Formula, Symmetry, Functional, Formation energy per atom [eV atom⁻¹], lab value
hexagonal CaInN, P6_3mc, r2SCAN+rVV10, -0.66, -
orthorhombic AsCuGeS, Pca2_1, DFT-r2SCAN, -0.24, -
orthorhombic Hf2Re6Y, Cmcm, DFT-r2SCAN, -0.36, -
Nb2IF4, Im-3m, r2SCAN+rVV10, -2.50, -
hexagonal B2SiTi2, P-6m2, DFT-r2SCAN, -0.89, -
orthorhombic Ag3Ca5Pd24, Cmm2, DFT-r2SCAN, -0.32, -
tetragonal K2O9Si4, P-42_1m, r2SCAN+rVV10, -2.83, K2O9Si4 (phase not stated): formation enthalpy = -4315.8 kJ/mol (298 K)
rhombohedral RaSn12Te13, R-3, r2SCAN+rVV10, -0.39, -
orthorhombic Sb2ZnZr5, Cmcm, r2SCAN+rVV10, -0.65, -
KY4In2N3, R-3m, DFT-PBEsol, -1.17, -
tetragonal KNb5O8, P4/m, DFT-r2SCAN, -2.56, -
Pd2Ag3, Immm, r2SCAN+rVV10, -0.06, -
TiV2C, Cmcm, DFT-r2SCAN, -0.44, -
orthorhombic As5Hf4Si3, Pmm2, DFT-r2SCAN, -0.78, -
triclinic Na7Nb2O9, P-1, DFT-r2SCAN, -2.26, -
tetragonal NNbO, P4/mmm, r2SCAN+rVV10, -1.72, -
orthorhombic N4O4Si5, Pmc2_1, DFT-PBEsol, -1.99, -
triclinic O22Te8Zr3, P-1, DFT-r2SCAN, -1.72, -
La3GaHf5Se3S10, C2/m, DFT-r2SCAN, -1.89, -
trigonal B2NaNb6O11, P-3m1, DFT-r2SCAN, -2.34, -
orthorhombic Sb2Se5Te, Cmcm, r2SCAN+rVV10, -0.06, -
Fe3GaB2, P6/mmm, DFT-r2SCAN, 0.12, -
Gd2Ge2O7, P41212, BEEF-vdW, -2.58, -
triclinic As4BrC12F31N12, P1, HSE06+D3, -1.25, -
hexagonal Fe2Ga, P6_222, DFT-r2SCAN, -0.09, -
monoclinic AsHfRbSe, P2_1/m, r2SCANh, -1.29, -
tetragonal CaNNi, P4_2/mmc, r2SCAN+rVV10, -0.79, -
triclinic Al3In4Mg3N12SbSn, P1, DFT-r2SCAN, -0.63, -
tetragonal AlMgO4V, P4_122, DFT-r2SCAN, -3.00, -
tetragonal Pt2Ru3, P4/nmm, DFT-r2SCAN, -0.03, -
orthorhombic AlCs4In3P8Si2, I222, r2SCAN+rVV10, -0.52, -
tetragonal Ag2F2SSeSr2, P4/nmm, r2SCAN+rVV10, -2.29, -